Al(dmap)(CH3) adsorbed on Cu(111), dmap: 1-dimethylamino-2-propoxide by rev-vdW-DF2 => minimum adsorbate–surface Al–Cu distance 2.53 angstrom, minimum adsorbate–surface O–Cu distance 2.17 angstrom, adsorbate Al–C bond length 1.99 angstrom, longest carbon-carbon bond length in the adsorbate 1.53 angstrom, adsorbate Al–O bond length 1.81 angstrom, adsorbate C–O bond length 1.43 angstrom
AlH2(Me-amd) adsorbed on Al-terminated θ-CuAl2(001), Me-amd: N,N'-dimethylacetamidinate by rev-vdW-DF2 => minimum adsorbate–surface Al–Cu distance 2.53 angstrom, d_min(Al_ads-Al_surf) 2.78 angstrom, minimum adsorbate–surface N–Al distance 1.92 angstrom, minimum adsorbate–surface C–Al distance 2.18 angstrom, minimum adsorbate–surface H–Al distance 1.82 angstrom, longest Al-N bond length in the adsorbate 2.00 angstrom